First-principles data

* Be$_4$Mg$_3$Te$_7$ (P2$_1$, monoclinic): r²SCAN shear modulus G 24 GPa, Young's modulus E 63 GPa